DFT results

According to r²SCAN, with HSE06's ε∞, triclinic YZr5O12 (P1) has a top of the phonon spectrum at Γ with the LO–TO correction applied of 765 cm-1 and a static birefringence of 0.64.

According to r²SCAN+U, with HSE06's ε∞, rhombohedral Na4Cu3FeO8 (R-3m) has a top of the phonon spectrum at Γ with the LO–TO correction applied of 568 cm-1.

According to r²SCAN+rVV10, with HSE06's ε∞, tetragonal Mg4MnSe5 (I-4) has a top of the phonon spectrum at Γ with the LO–TO correction applied of 337 cm-1.

According to r²SCAN+U, with HSE06's ε∞, TiV2O4 (Fd-3m) has a top of the phonon spectrum at Γ with the LO–TO correction applied of 760 cm-1 and a greatest of the three principal refractive indices of 2.44.

At the r²SCAN+U, with HSE06's ε∞ level, GeV3O9 (P4/ncc) shows a top of the phonon spectrum at Γ with the LO–TO correction applied of 1069 cm-1 and a greatest of the three principal refractive indices of 1.92.

At the r²SCAN, with HSE06's ε∞ level, tetragonal LiMnTiO4 (P4_322) shows a top of the phonon spectrum at Γ with the LO–TO correction applied of 773 cm-1 and a static birefringence of 1.23.

According to r²SCAN, with HSE06's ε∞, tetragonal lead nickel vanadate (PbNi2V2O8) (I4_1cd) has a top of the phonon spectrum at Γ with the LO–TO correction applied of 895 cm-1.

At the r²SCAN+rVV10, with HSE06's ε∞ level, rhombohedral K2TlGdI6 (R3) shows a top of the phonon spectrum at Γ with the LO–TO correction applied of 154 cm-1.

At the r²SCAN, with HSE06's ε∞ level, BaCrTeO6 (C2) shows a top of the phonon spectrum at Γ with the LO–TO correction applied of 741 cm-1.

At the r²SCAN+U, with HSE06's ε∞ level, orthorhombic Zn2VO4 (Imma) shows a top of the phonon spectrum at Γ with the LO–TO correction applied of 786 cm-1 and a greatest of the three principal refractive indices of 2.25.

According to r²SCAN+U, with HSE06's ε∞, triclinic InV3O8 (P1) has a top of the phonon spectrum at Γ with the LO–TO correction applied of 1025 cm-1 and a greatest of the three principal refractive indices of 2.33.

According to r²SCAN+U, with HSE06's ε∞, triclinic La3Mo2O10 (P1) has a top of the phonon spectrum at Γ with the LO–TO correction applied of 856 cm-1 and a greatest of the three principal refractive indices of 2.16.

At the r²SCAN+U, with HSE06's ε∞ level, rhombohedral MgNi4O8 (R-3m) shows a top of the phonon spectrum at Γ with the LO–TO correction applied of 683 cm-1.

At the r²SCAN+U+rVV10, with HSE06's ε∞ level, cubic MgMo2O4 (Fd-3m) shows a top of the phonon spectrum at Γ with the LO–TO correction applied of 658 cm-1 and a greatest of the three principal refractive indices of 2.23.

According to r²SCAN+U, with HSE06's ε∞, V5O12 (P21/c) has a top of the phonon spectrum at Γ with the LO–TO correction applied of 1044 cm-1 and a greatest of the three principal refractive indices of 2.30.

According to r²SCAN+rVV10, with HSE06's ε∞, tetragonal Ca4MnS5 (I-4) has a top of the phonon spectrum at Γ with the LO–TO correction applied of 356 cm-1.

At the r²SCAN, with HSE06's ε∞ level, cubic Gd3YO6 (Ia-3) shows a top of the phonon spectrum at Γ with the LO–TO correction applied of 600 cm-1.

According to r²SCAN+U, with PBEsol+U's ε∞, VSb2O5 (Pnma) has a top of the phonon spectrum at Γ with the LO–TO correction applied of 1019 cm-1 and a static birefringence of 1.14.

According to r²SCAN+U, with HSE06's ε∞, orthorhombic ZnV3O8 (Iba2) has a top of the phonon spectrum at Γ with the LO–TO correction applied of 1023 cm-1 and a greatest of the three principal refractive indices of 2.09.

According to r²SCAN+U, with PBEsol+U's ε∞, triclinic Fe5(PO4)4 (P-1) has a top of the phonon spectrum at Γ with the LO–TO correction applied of 1224 cm-1.

At the r²SCAN+U, with HSE06's ε∞ level, tetragonal Ba3Mo2O7 (I4/mmm) shows a top of the phonon spectrum at Γ with the LO–TO correction applied of 653 cm-1.

At the r²SCAN+U, with HSE06's ε∞ level, orthorhombic sodium ozonide (NaO3) (Imm2) shows a top of the phonon spectrum at Γ with the LO–TO correction applied of 1101 cm-1.

According to r²SCAN, with PBEsol+U's ε∞, orthorhombic MnInAlS4 (Pnma) has a top of the phonon spectrum at Γ with the LO–TO correction applied of 511 cm-1 and a greatest of the three principal refractive indices of 2.73.

At the r²SCAN+U, with HSE06's ε∞ level, LaMo2O6 (P21) shows a top of the phonon spectrum at Γ with the LO–TO correction applied of 756 cm-1 and a static birefringence of 1.54.